Computed values

- yttrium manganese oxide (Y$_2$Mn$_2$O$_5$) (P$\bar{3}$m1, No. 164): r²SCAN+U largest atomic moment 4.11 μB, magnetisation 0.00 T, lead of parallel spins over the best other order -86 meV per magnetic atom
- KCu$_2$Cl$_4$F (P$\bar{1}$, No. 2): r²SCAN+rVV10 magnetic moment 0.0 μB per atom
- zirconium aluminum carbide (Zr$_5$Al$_3$C$_2$) (P6$_3$/mmc, No. 194): r²SCAN magnetic moment 0.0 μB per atom
- titanium tungsten sulfide (Ti$_6$W$_7$S$_{26}$) (Cm, No. 8), spin-restricted: r²SCAN+rVV10 volume 19 Å³ per atom
- titanium gallium silicide (Ti$_2$GaSi) (I4$_1$md, No. 109): r²SCAN volume 16 Å³ per atom
- cobalt titanium tungsten nitride (CoTi$_2$WN$_5$) (Cm, No. 8): HSE06 calculated band gap 0.0 eV
- V$_3$Rh$_2$ intermetallic (I4/mmm, No. 139): r²SCAN density 8.70 g/cm³, energy above competing phases 87 meV/atom, cohesive energy 5.30 eV/atom, states at Fermi level 0.80 per eV per atom
- Mn2Co (I4/mmm), (001) surface: r²SCAN work function 4.0 eV
- scandium tin telluride (Sc$_2$SnTe$_5$) (I4/mmm, No. 139): r²SCAN+rVV10 volume 29 Å³ per atom
- Co2TiGa (I4/mmm), double counting: fixed, bands: r2scan, kelvin: 600: r²SCAN+DMFT at 600 K with a fixed double counting, paramagnetic paramagnet's gap by DMFT 0.0 eV, paramagnet's largest lasting local moment along one axis by DMFT 0.40 μB
- nickel cobalt oxide (Ni$_3$CoO$_4$) (I4/mmm, No. 139): HSE06 formation energy -1.5 eV per atom
- titanium tantalum nitride (TiTa$_3$N$_6$) (F222, No. 22): r²SCAN volume 12 Å³ per atom
- MgAlSb (R-3m): r²SCAN+rVV10 density 3.90 g/cm³, energy above competing phases 151 meV/atom, cohesive energy 2.96 eV/atom, states at Fermi level 0.19 per eV per atom
- Co$_2$Al$_9$ intermetallic (P2$_1$/c, No. 14): r²SCAN bulk modulus 116 GPa
- GeSeS (I2$_1$2$_1$2$_1$, No. 24): HSE06 calculated band gap 2.7 eV
- aluminum tungsten oxide (Al$_2$WO$_6$) (P4$_2$/mnm, No. 136): r²SCAN+U volume 10 Å³ per atom
- Ge2MoO7 (I212121): r²SCAN+rVV10 density 3.99 g/cm³, energy above competing phases 139 meV/atom, cohesive energy 5.25 eV/atom
- Sr5Nb5O17 (Pnnm): r²SCAN magnetic moment 0.0 μB per atom
- MgGa$_2$GeO$_6$ (C2/c, No. 15): r²SCAN calculated least direct gap 3.08 eV
- Au$_3$Ga$_5$Al intermetallic (P3m1, No. 156): r²SCAN magnetic moment 0.0 μB per atom
- manganese boride (Mn$_3$B) (I$\bar{4}$, No. 82), double counting: fixed, bands: pbesol, kelvin: 600: PBEsol+DMFT at 600 K with a fixed double counting magnetic ions' share of the states at the poorer edge of the gap by DMFT, taken as 0 if there is no gap or a wide band sets it 0.00 %
- ZrNbAl (Pmmm): r²SCAN formation energy -0.3 eV per atom
- Co$_5$Pd$_3$ intermetallic (P4/mmm, No. 123): r²SCAN (remark: the magnetic order is undecided) largest atomic moment 2.29 μB, magnetisation 1.23 T
- Fe$_2$(P$_2$O$_7$)Cl$_2$ (C2, No. 5): r²SCAN bulk modulus 13 GPa
- RaAg$_2$Au$_4$ intermetallic (C2/m, No. 12): r²SCAN volume 23 Å³ per atom
- barium lanthanum niobium oxide (BaLaNb$_2$O$_7$) (Imma, No. 74), double counting: following, bands: r2scan, kelvin: 600: r²SCAN+DMFT at 600 K, paramagnetic paramagnet's gap by DMFT 0.0 eV, paramagnet's largest lasting local moment along one axis by DMFT 0.71 μB, largest instantaneous local moment along one axis by DMFT 1.47 μB
- dibromine trioxide (Br$_2$O$_3$) (P$\bar{1}$, No. 2): diffusion Monte Carlo on cohesion (with LDA's fixed nodes) cohesive energy by diffusion Monte Carlo 1.72 eV per atom
- MnRh3Sb4 (P-31m): r²SCAN+rVV10 magnetic moment 0.4 μB per atom
- strontium tantalum phosphide (Sr$_2$TaP$_2$) (C2/m, No. 12): r²SCAN volume 28 Å³ per atom
- BiSe2 (C2/m): r²SCAN+rVV10 calculated band gap 0.9 eV
- PdOsS3 (Pna21): r²SCAN+rVV10 density 8.10 g/cm³, energy above competing phases 220 meV/atom, cohesive energy 4.74 eV/atom, states at Fermi level 0.27 per eV per atom
- orthorhombic dicalcium silicide: diffusion Monte Carlo on cohesion (with LDA's fixed nodes, against r²SCAN) correction by diffusion Monte Carlo to the cohesive energy -0.25 eV per atom